First-principles data

Within DFT-r2SCAN, Nb substituting for Ta in TaIrCo [P63/mmc] (8.33% Nb) is found to have a density of states within about 0.4 eV of the Fermi energy of 0.642 states/eV per atom.

Al$_3$Ni$_2$Pd [P4/mmm] was studied in PET-OMat-S (machine-learned potential), where its cell volume per atom equals 13 A^3/atom.

Within DFT (LDA), the neutral Vac$_{\mathrm{V}}$ defect in a sheet of VHfS$_2$Se$_2$ (36-atom cell) (remark: doubtful) is found to have a WF of 5.9 eV.

CaTaGe [P4/nmm] was studied in r2SCAN+SOC, where its density of states within about 0.4 eV of the Fermi energy equals 0.567 states/eV per atom.

Al$_3$Ga$_2$BSb$_4$As$_2$ [Cm] was studied in DFT (LDA) (remark: doubtful: it includes the strain energy of another functional's geometry), where its enthalpy of mixing ΔH$_{mix}$ from the Cm end members Ga$_2$Al$_3$BAs$_6$ and Ga$_2$Al$_3$BSb$_6$ equals 19.73 meV/atom.

Within DFT-PBEsol, the Au$_{\mathrm{Pd}}$ defect (next to 4 Ag, 2 La and 6 Pd) in Ag$_2$Pd$_5$La [C2/m] (1 in 20) is found to have a density of states within about 0.4 eV of the Fermi energy of 0.313 states/eV per atom.

The Na$_{\mathrm{Mg}}$ defect (site 1 of 2) in beta-magnesium molybdate [C2/m] (1 in 8) was studied in optB86b-vdW, where its net spin magnetic moment per cell equals 0.999 μ_B and its highest spin moment of any atom equals 0.311 μ_B.

Within DFT-r2SCAN, a neutral Hf vacancy in MgHf4N5 [I4/m] (30-atom cell) is found to have an average outward breathing displacement of the defect's nearest neighbours of 0.116 Å and a displacement d$_{max}$ of the most displaced host atom of 0.152 Å.

A neutral Sn vacancy (site 1 of 2) in Sn3GeO8 [C222] (36-atom cell) was studied in TPSS, where its net spin magnetic moment per cell equals 4 μ_B and its highest spin moment of any atom equals 0.623 μ_B.

Within DFT-r2SCAN, AlGa$_5$PNAs$_4$ [Cm] is found to have a cell volume per atom of 20 A^3/atom.

Within PBEsol+DMFT, Al$_{11}$Co [P$\bar{3}$m1] is found to have a long-time d-shell moment in the paramagnet (maximum over sites) of 0.337 μ_B and a max. instantaneous d moment of 1.381 μ_B.

The N$_{\mathrm{Se}}$ defect (site 2 of 3) in Mo$_3$TiS$_5$Se$_3$ [Cm] (1 in 6) was studied in DFT-HSE06, where its density of states within about 0.4 eV of the Fermi energy equals 0.194 states/eV per atom.

Within DFT-r2SCAN, the neutral V$_{\mathrm{H}}$ defect in rock salt potassium hydride (32-atom cell) is found to have a net spin magnetic moment per cell of 1 μ_B and a highest spin moment of any atom of 0.014 μ_B.

Within r2SCAN+D3(BJ), the (100) facet of CdCs$_2$GeTe$_4$ [I$\bar{4}$2m] (9.0 Å film) is found to have a calculated band gap E$_g$ of 1.6 eV.

Within DFT-HSE06, the Bi$_{\mathrm{Ru}}$ defect (site 1 of 2) in Ru$_3$Ba$_4$O$_{10}$ [Cmce] (1 in 6) is found to have a density of states within about 0.4 eV of the Fermi energy of 0.049 states/eV per atom, a degree of spin polarisation around E$_F$ of -86.00 %, a net spin magnetic moment per cell of 9 μ_B and a highest spin moment of any atom of 1.588 μ_B.

The neutral As$_{\mathrm{Te}}$ defect (site 2 of 2) in Sc$_6$GeAs$_2$Te$_3$ [P$\bar{1}$] (36-atom cell) was studied in DFT-HSE06, where its density of states within about 0.4 eV of the Fermi energy equals 0.288 states/eV per atom.

Within r2SCAN+SOC, In$_8$Au$_3$Cu [P422] (remark: doubtful: it includes the strain energy of another functional's geometry) is found to have a formation energy of -0.2 eV/atom.

The (11$\bar{2}$0) facet of ZnBeS$_2$ [Cm] (5.4 Å film) was studied in WC, where its ionization energy equals 6.3 eV.

The As$_{\mathrm{O}}$ defect (next to 1 Ti) in layered perovskite strontium orthotitanate (1 in 20) was studied in DFT-r2SCAN, where its lattice constant a equals 3.917 Å, its lattice parameter c equals 12.98 Å, its average nearest-neighbor distance at the doped site equals 2.545 Å and its volumetric strain based on volume per atom equals 4.678 %.

IrFe$_2$Zr$_3$ [P4/mmm] was studied in DFT-r2SCAN, where its magnetic moment per atom equals 0.2 μB per atom.

Mn$_3$Ag$_3$Na$_3$Te$_5$S [Cm] (close pair) was studied in DFT-HSE06 (remark: not the ground state), where its calculated maximum gap around the Fermi energy equals 1.228 eV, its calculated E$_{LUMO}$ − E$_{HOMO}$ equals 1.228 eV, its net spin magnetic moment per cell equals 30 μ_B, its highest spin moment of any atom equals 4.644 μ_B and its pair binding energy (negative = bound) equals -0.239 eV.

The Cu$_{\mathrm{Ga}}$ defect in GaCo$_2$Ir$_2$Mn$_2$Si [P$\bar{4}$m2] (1 in 4) was studied in r2SCAN+rVV10, where its substitutional energy equals 1.7 eV.

The neutral V$_{\mathrm{Zn}}$ defect (site 2 of 4) in Zn$_4$CdMgS$_6$ [P3m1] (36-atom cell) was studied in DFT-r2SCAN (remark: doubtful: the moment doesn't fit the electron count, so bands are partly filled on this k-mesh), where its net spin magnetic moment per cell equals 1.75 μ_B and its highest spin moment of any atom equals 0.334 μ_B.

CuPdSc$_2$ [P4/mmm] was studied in PET-OMAD-S (machine-learned potential), where its Hill-averaged shear modulus G$_H$ equals 41.34 GPa, its isotropic Young's modulus in the Voigt–Reuss–Hill (VRH) scheme equals 109.1 GPa, its single-crystal elastic constant C11 equals 138.2 GPa, its single-crystal elastic constant C12 equals 81.56 GPa, its single-crystal elastic constant C13 equals 81.92 GPa and its single-crystal elastic constant C33 equals 140.8 GPa.